Simulation summary

mBJ gives monoclinic LaLuTa2O8 (No. 3) (remark: doubtful) a hole mass (harmonic mean over directions) of 5.046 m_e.

PBE+D3(BJ) predicts that monoclinic Zn2SO4 (No. 13) (under biaxial strain of -0.75% in the (001) plane) has a lattice constant a of 5.477 Å, a lattice constant b of 4.370 Å, a lattice constant c of 8.234 Å, a density of 3.830 g/cm³, a mean distance to the nearest neighbour of 1.666 Å and a shortest distance from O to its first shell of neighbours of 1.476 Å.

PBEsol predicts that rhombohedral MgZnHf2O6 (No. 146) (under biaxial strain of -2.4% in the (0001) plane) has an energy relative to the unstrained cell of 16.55 meV/atom and a mean in-plane stress, positive in tension of -9.614 GPa.

r2SCAN predicts that Ru2CoNiAl4 (Cmmm) has a longest distance from Al to its first shell of neighbours of 3.008 Å.

PBEsol predicts that orthorhombic TiTaSiGe (No. 47) (under biaxial strain of +1.5% in the (001) plane) has a theoretical band gap of 0.00 eV.

WC gives tetragonal CoPd (No. 123) a volume of 12.8 Å³/atom.

PET-OMat-S (machine-learned potential) gives rhombohedral YTaP2Cl2 (No. 166) a volume of 21.9 Å³/atom.

LDA predicts that hexagonal Cr6GaBi (No. 187) has a theoretical band gap of 0.00 eV.

MACE-MPA-0 (machine-learned potential) gives tetragonal RbBiRu2O6 (No. 123) a volume of 12.8 Å³/atom.

PBE gives rhombohedral lithium hexafluorophosphate (No. 148) a lowest optical phonon at the zone centre (negative if imaginary) of 61.33 cm⁻¹, a mean electronic relative permittivity of 1.858, a long-wavelength refractive index (mean over directions) of 1.363 and a birefringence (extraordinary less ordinary index) of 0.001.

LAK predicts that HfZrO4 (P-4m2) has a theoretical smallest direct gap of 5.005 eV.

PBE+D3(BJ) gives orthorhombic Ta3WS8 (No. 44) (under biaxial strain of -1.2% in the (010) plane) a density of states within about 0.4 eV of the Fermi level of 0.500 states/eV per atom, an energy relative to the unstrained cell of 4.700 meV/atom and a mean in-plane stress, positive in tension of -3.459 GPa.

LDA gives an isolated sheet of arsenic (uniaxially strained in-plane by +3%, normal to a shortest lattice vector) an ionization energy of 4.27 eV.

HSE06@PBE predicts that B6N5As (R32) (at 4.5 GPa) has a theoretical band gap of 2.28 eV.

PBEsol gives MnCr2Se4 (C2/m) a density of 6.059 g/cm³, a mean distance to the nearest neighbour of 2.496 Å, a lattice constant a of 13.02 Å, a lattice constant b of 3.622 Å, a lattice constant c of 6.298 Å and a β of the conventional cell of 118.8 °.

MS2 predicts that a sheet of In6Se5S (+2% biaxial strain in its plane) has an ionization energy of 6.05 eV.